Calculations on Sc on Hf's site next to interstitial H in HfZrO4 in Pc (polar orthorhombic phase, Hf and Zr in alternate (001) planes, charge +1, spin 1/2, about C1 symmetry, nucleus: Hf with 7 O at 2.02 to 2.26 Å, 2.26 Å from the atom with the most spin) with PBEsol on HSE06 geometries (remark: the isotropic part lacks core polarization) yield a ¹⁷⁷Hf isotropic hyperfine parameter a_iso of -11.4 MHz and a dipolar ¹⁷⁷Hf hyperfine coupling constant T (A∥ = a_iso + 2T) of -0.28 MHz. With TASK on r²SCAN geometries, we obtain for diamond (Fd-3m) with 0.781% of the C atoms replaced by Ga (1.4×10²¹ cm⁻³) (without spin-orbit coupling, periodic arrangement of neutral dopant atoms, undoped bulk r2SCAN cell dimensions) (remark: not checked against measurements; its carriers are neither clearly free nor bound; the valence band edge is ill-defined) a computed average majority-spin in-gap impurity band energy relative to the VBM of 0.15 eV, a computed low-energy edge of the spin-majority impurity band (IB) in the forbidden gap, measured from the VB top of -0.08 eV, a computed top of the spin-up (majority) in-gap impurity band, referenced to the valence band top of 0.49 eV, an occupancy of the majority-spin in-gap impurity band of 82 %, a proportion of the impurity-induced majority-spin gap states residing on gallium of 18 % and a combined contribution of the sites adjacent to the Ga dopant to the spin-majority defect band in the gap of 26 %. Calculations on AlH(MeCp) adsorbed on Al-terminated D023-ZrAl3(110) with RPBE//rev-vdW-DF2 (remark: the same calculation in rev-vdW-DF2 missed its lab check) yield an E_form (ref. Al(s), CH4(g), H2(g)) of 6.66 eV. With r²SCAN+rVV10, we obtain for the band of the bend of OH bonded to Ga and Ti (the lower in wavenumber of 2 such; one mode per cell) at the reacting site after the step O-H* + TiCl4 → O-TiCl3* + HCl on amorphous InGaZnO4 with 6.9 OH/nm² (A_cell = 1.2 nm²) (remark: such values missed their lab check in r2SCAN+rVV10; one small patch, and a learned potential made the glass; the product may have lower forms) a band position (harmonic approximation) of 604 cm⁻¹. Calculations on the Ti-on-Mo substitutional defect in suspended monolayer 2H-MoS2 subjected to 4% equibiaxial tension with r²SCAN+rVV10 (remark: such values missed their lab check) yield an E(0/-1) - E_VBM of 0.51 eV, an E_CBM - E(0/-1) of 0.37 eV, a (0/-1) charge transition level relative to the vacuum level of -5.39 eV, an E(-1/-2) - E_VBM of 1.41 eV, an E_CBM - E(-1/-2) of -0.53 eV and a (-1/-2) charge transition level relative to the vacuum level of -4.49 eV. With optB88-vdW//rev-vdW-DF2, we obtain for the dissociation of adsorbed cyclo[CH(SiH3)CHCHCHCH] into adsorbed cyclo[CH(SiH2)CHCHCHCH] and adsorbed H on the Si-terminated (210) surface of HfSi (cell axes ordered b < c < a) (remark: not checked against measurements) an energy of reaction with all species adsorbed separately of 0.22 eV. With r2SCAN, we obtain for Cu_i at the 30° Te-core Shockley partial in cubic CdTe in F-43m (Burgers vector 1/6⟨112⟩, line direction ⟨110⟩, glide plane (111), lowest-energy core found, one defect per 18.5 Å of line) (remark: this method missed its lab check in Si; includes the potential of a charged line, which depends on the cell) a binding energy to the dislocation (positive = attractive) at a Fermi level 0.51 eV above the VBM of 1.20 eV and a binding energy to the dislocation (positive = attractive) at a Fermi level 1.12 eV above the VBM of 1.20 eV. With r²SCAN+rVV10, we obtain for an isolated tantalum adatom on the (110) surface of copper subjected to 3% tensile biaxial strain (remark: this method missed its lab check on metal adatoms; one such structure, met by chance) an adsorption energy relative to the gas-phase atom after incorporation into or restructuring of the surface of -6.356 eV. Calculations on an O atom (bonded to 4 Zn; 3.65 Å from the defect) at interstitial H (charge +1; as a hydroxyl; nearest metals Zn at 2.5 Å, Zn at 2.6 Å, Zn at 2.6 Å, Zn at 2.7 Å and Zn at 2.7 Å) in amorphous Ga-Zn-O with Ga:Zn = 1:5 with r2SCAN (remark: not checked against measurements; a learned potential made the glass; includes a lasting rearrangement of the glass; without the cell's charged background, about 0.2 eV higher per unit of positive charge; with the core hole its sign may differ) yield an initial-state ΔBE(O 1s) vs. the O mean in the defect-free film of -0.10 eV and an O 1s BE shift (initial state only, same atom, defective minus pristine) of 0.00 eV. Calculations on SiH3 adsorbed on Rh(111) with an F precoverage of 11.9 nm⁻² (lateral cell area: 1.01 nm²) with rev-vdW-DF2 (remark: this method missed its lab check on clean surfaces; an adsorbed state may be short-lived) yield a ΔE_form (ref. SiH4(g) and H2(g)) of -0.44 eV. With ωB97M-V//ωB97X-D3(BJ), we obtain for the reactant complex of the gas-phase reaction Mo((CH3)3CN)2(N(CH3)2)2 + SiH3OH → Mo((CH3)3CN)2(N(CH3)2)(OSiH3) + HN(CH3)2 (singlet; second reactant: a molecular model of a lone silanol, in its smallest model; surface modeled: silica) (remark: not checked against measurements) a relative enthalpy at 298 K (vs. separated reactants) of -36.5 kJ/mol. Calculations on a Si atom (bonded to 3 H and N, and to O of the surface) of intact adsorbed SiH3(NiPr2) on bare monoclinic HfO2(-111) (coverage 0.76 per nm²) with PBEsol ΔSCF on r²SCAN+rVV10 geometries (remark: its lab check passed, but had no case like this; at best metastable, as a reacted form is lower) yield a Si 2p3/2 BE (vs. E_vac of the adsorbate-free surface, one-point calibration to experiment) of 105.64 eV. Calculations on a surface Si atom (bonded to 3 Si, and to F of the adsorbate; 2.0 Å below the adsorbate-free surface's top heavy atom) beside reacted F2 (split into CH3F (with CH3 from the slab, with no bond to the surface) and F (on Si)) on CH3-terminated Si(111) (one CH3 per surface Si atom) (adsorption density 0.87 nm⁻²) with r²SCAN ΔSCF on r²SCAN+rVV10 geometries (remark: other products may be lower) yield a Si 2p3/2 BE (vs. E_vac of the adsorbate-free surface, one-point calibration to experiment) of 104.21 eV, a ΔBE(Si 2p3/2) vs. the substrate peak of 1.16 eV, a Si 2p3/2 CLS in the initial-state approximation, relative to the substrate peak of 0.80 eV and a final-state contribution to the Si 2p3/2 core-level shift relative to the substrate peak of 0.36 eV. Calculations on the reaction SiH3CH3* → CH3* + SiH3* on Co/Si-terminated CoSi(100) precovered with 0.6 iPr-dad per nm² (1.56 nm² cell, iPr-dad: 1,4-diisopropyl-1,4-diazabutadiene) with rev-vdW-DF2 (remark: the barrier may be too high, as the path starts above the reactants' lowest state) yield a stretched C-Si bond length in the TS geometry (bond breaking) of 2.40 Å, a magnitude of the imaginary frequency at the transition state in the rigid-slab approximation of 377 cm⁻¹, a net atomic Bader charges summed over the adsorbate in the transition state of -0.07 e and a change in forward activation energy on including zero-point energy of -0.04 eV. With DD-PBE0 on HSE06 geometries, we obtain for the B-O pair (BC–OC) in cubic diamond (C) (charge 0, spin 1/2, about Cs symmetry, nucleus: C with 4 C at 1.53 to 1.55 Å, 2.33 Å from the atom with the most spin) a carbon-13 contact hyperfine coupling of 37.5 MHz, a dipolar part of the ¹³C hyperfine interaction, (A∥ − A_iso)/2 of 4.25 MHz and a spin density integrated over the atom's Voronoi cell of 0.036 electrons. Calculations on monoclinic (P21/c) Hf0.5Zr0.5O2 with Ga on 3.12% of the cation sites and P on 3.12% of the cation sites (stress-free, one quasi-random Hf15Zr15GaPO64 cell) with r²SCAN+rVV10 yield a ⟨Z*⟩ of Ga of 3.62 e, a ⟨Z*⟩ of Hf of 5.18 e, a ⟨Z*⟩ of Zr of 5.22 e, a ⟨Z*⟩ of P of 4.14 e and a ⟨Z*⟩ of O of -2.56 e.